{"formula": "Fr2AgTlI6", "sg": "Fm-3m", "case": "Cd at the Tl position, on 1 of 4 sublattice sites", "xc": "SCAN+rVV10", "remark": "doubtful", "DOS near E_F (about ±0.4 eV) [states/eV per atom]": 0.456}
{"formula": "Ti3InN", "sg": "Pm-3m", "case": "Bi at the In position, on 1 of 8 sublattice sites", "xc": "SOGGA", "remark": "doubtful: it includes the strain energy of another functional's geometry", "ΔE_sub [eV]": 1.4}
{"formula": "Ga3Al5As8", "sg": "Pmm2", "case": "neutral Ga-on-Al antisite (site 2 of 4), 64-atom cell", "xc": "DD-r2SCANH", "calculated largest spacing between adjacent energy levels near the Fermi level [eV]": 2.233, "calculated occupied-unoccupied gap [eV]": 2.233}
{"formula": "CaMgLa2", "sg": "P4mm", "xc": "LDA", "remark": "doubtful: it includes the strain energy of another functional's geometry", "formation energy from the elements [eV atom⁻¹]": 0.0}
{"formula": "SnSi3C", "sg": "R3m", "xc": "GGA-PBEsol", "DOS near E_F (about ±0.2 eV) [states/eV per atom]": 0.186}
{"formula": "Te2As2Se", "case": "neutral antisite Te on the Se sublattice in a sheet, supercell size: 60 atoms", "xc": "LAK", "VBM depth below vacuum [eV]": 4.9}
{"formula": "Ba4Zn3Ge", "sg": "Pmm2", "case": "Sn at the Ge position, on 1 of 4 sublattice sites", "xc": "r2SCAN+D3(BJ)", "remark": "doubtful: it includes the strain energy of another functional's geometry", "ΔE_sub [eV]": -0.2}
{"formula": "Y4PdAg2Ga", "sg": "R-3m", "case": "Cd substituting for Ga, 1 in 4", "xc": "r²SCAN", "a [Å]": 5.077, "c-axis lattice parameter [Å]": 24.86, "average nearest-neighbor distance at the 14-coordinate dopant site [Å]": 3.324, "volume change per atom [%]": 0.866}
{"formula": "Rh2Co", "case": "(0001) film, about 13 Å thick ({111} on the underlying cubic axes), with Ru for the outermost Rh", "xc": "MS-PBEl", "total magnetic moment per atom [μB per atom]": 0.6}
{"formula": "Au6Ag15Zn10Ni2", "sg": "C2/m", "case": "pair in the middle configuration", "xc": "r2SCAN+rVV10", "DOS near E_F (about ±0.4 eV) [states/eV per atom]": 0.329}
{"formula": "RhZn8(110) surface", "sg": "I4/mmm", "case": "11.5 Å slab", "xc": "r²SCAN", "remark": "doubtful", "DOS near E_F (about ±0.2 eV) [states/eV per atom]": 0.322}
{"formula": "ScZrZn2(010) surface", "sg": "Cmcm", "case": "14.0 Å slab", "xc": "r2SCAN+D3(BJ)-ATM", "surface energy [J m-2]": 1.8}
{"formula": "Y2Ge3N4O3", "sg": "P-421m", "case": "(100) surface, 7.8 Å film", "xc": "r²SCAN", "surface energy [J m-2]": 2.1}
{"formula": "A15 Mo3Al", "xc": "LAK", "DOS near E_F (about ±0.4 eV) [states/eV per atom]": 0.437}
{"formula": "BaCa2LaAg4", "sg": "R-3m", "case": "neutral antisite La on the Ag sublattice (next to 6 Ag, 3 Ba, 4 Ca and 1 La), 32-atom host supercell, chemical potentials taken from the elemental phases", "xc": "GGA-PBEsol", "ΔE_f [eV]": 1.6}
{"formula": "CsCaMnCl6", "sg": "C2", "case": "neutral Cl self-interstitial, 27-atom host supercell, chemical potentials taken from the elemental phases", "xc": "AM05", "remark": "doubtful: it includes the strain energy of another functional's geometry", "ΔE_f [eV]": -0.6}
{"formula": "MgZnO2", "sg": "Cmmm", "case": "F substituting for O (site 3 of 4), 1 in 12", "xc": "HSE", "remark": "doubtful: it includes the strain energy of another functional's geometry", "ΔE_sub [eV]": 1.5}
{"formula": "Mo2C", "sg": "P-31m", "xc": "HSE", "DOS near E_F (about ±0.4 eV) [states/eV per atom]": 0.512}
{"formula": "TiIrP(10-10) surface", "sg": "P-62m", "case": "21.5 Å slab", "xc": "r²SCAN", "electron work function [eV]": 4.0}
{"formula": "HfVZrCrN4", "sg": "Pmm2", "xc": "PET-OMat-S (machine-learned potential)", "Voigt–Reuss–Hill shear modulus [GPa]": 120.4, "E_VRH [GPa]": 308.0, "largest normal-mode wavenumber at the simulation cell's Brillouin-zone center [cm-1]": 568.4, "Voigt-Reuss-Hill Poisson ratio ν_VRH": 0.279, "isotropic aggregate V_P [km/s]": 6.812, "transverse acoustic velocity v_T in polycrystalline form [km/s]": 3.771}
{"formula": "WMoS2Te2", "sg": "Pm", "case": "sheet, 3 layers", "xc": "optB86b-vdW", "remark": "doubtful", "VBM depth below vacuum [eV]": 5.1}
{"formula": "CsPdTe", "sg": "C2/m", "xc": "r²SCAN", "formation energy from the elements [eV atom⁻¹]": -0.8}
{"formula": "AcFBrI", "case": "O at the F position in a sheet, on 1 of 9 sublattice sites", "xc": "r²SCAN", "a [Å]": 4.380, "separation of the outermost nuclei along the surface normal [Å]": 4.439, "average nearest-neighbor distance at the 3-coordinate dopant site [Å]": 2.372, "areal strain based on area per atom [%]": -1.646}
{"formula": "TaNbMoAl9", "sg": "Fmm2", "xc": "HSE03", "DOS near E_F (about ±0.4 eV) [states/eV per atom]": 0.267}
{"formula": "Cr8B3C", "sg": "P422", "xc": "r²SCAN", "remark": "doubtful: the reference from which the result counts may be unsound", "formation energy from the elements [eV atom⁻¹]": -0.1}
{"formula": "CoNi4Cu5", "sg": "C2/m", "case": "(100) surface, 12.4 Å film", "xc": "HSE", "remark": "doubtful", "electron work function [eV]": 4.2}
{"formula": "IrGe4", "sg": "P3121", "case": "Re at the Ir position, on 1 of 6 sublattice sites", "xc": "N12", "DOS near E_F (about ±0.4 eV) [states/eV per atom]": 0.322}
{"formula": "RuIn2", "sg": "P4/mmm", "case": "neutral In self-interstitial, In-rich limit, 24-atom supercell", "xc": "HSE", "remark": "doubtful: it includes the strain energy of another functional's geometry", "ΔE_f [eV]": 1.8}
{"formula": "Hf2Ti2BiSb(100) surface", "sg": "I4mm", "case": "4.0 Å slab", "xc": "GGA-PBEsol", "surface energy [J m-2]": 1.6}
{"formula": "RuNi3Cu2(11-20) surface", "sg": "P3m1", "case": "3.8 Å slab", "xc": "HSE", "DOS near E_F (about ±0.2 eV) [states/eV per atom]": 0.287, "DOS spin polarization near E_F [%]": -11.78, "maximum site-projected spin moment [μ_B]": 1.622}
{"formula": "HfTa2Se6", "sg": "C2/m", "case": "sheet, 1L nanosheet", "xc": "r²SCAN", "electron work function [eV]": 5.0}
{"formula": "V3Mo3Al(100) surface", "sg": "P-1", "case": "10.2 Å slab", "xc": "HSE12", "remark": "doubtful: it includes the strain energy of another functional's geometry", "surface energy [J m-2]": 2.9}